First-principles data

Crystal	Symmetry	Theory	Result	expt.
FeSi-type ruthenium monosilicide	P213	r²SCAN	ΔH_f -0.66 eV per atom	RuSi (phase not stated): formation enthalpy -67 kJ/mol (298 K)
Co2RhSi	F-43m	r²SCAN	ΔH_f -0.32 eV per atom	-
Mn2VGa	Fm-3m	r²SCAN	ΔH_f -0.31 eV per atom	-
Ba8Sc2Cr4Hf5V2As2O20	P4/mmm	GGA-PBEsol	volumetric mass density 7.34 g/cc; energy above the convex hull of competing phases 47 meV per atom; total DOS at the Fermi energy 0.16 per eV per atom	-